First-principles data

According to r2SCAN+rVV10, NO adsorbed on Si(110), with one H on each top Si atom (coverage 0.80 per nm², intact) (remark: at best metastable, as a reacted form is lower in r2SCAN+rVV10) has a shortest nonbonded distance from N of the adsorbed species to H of the substrate surface of 2.63 angstrom and a largest-magnitude change in N-O bond length on adsorption (signed) of 0.001 angstrom.